Computed values

| Formula | Space group | Theory | ab-plane hole mass [m₀] | Hole effective mass along the c axis [m₀] |
|---|---|---|---|---|
| TlCmTe2 | R-3m | r2SCAN+rVV10 | 0.37 | 0.22 |